{"formula": "rhombohedral GeSe", "measured": "GeSe (Pnma): formation enthalpy = -50.3 kJ/mol (298.15 K, fluorine combustion calorimetry)", "xc": "r²SCAN+D4", "formation energy [eV per atom]": -0.19}
{"formula": "trigonal SrB2O3F2", "sg": "P31m, no. 157", "xc": "rev-vdW-DF2", "magnetic moment [μB per atom]": 0.00}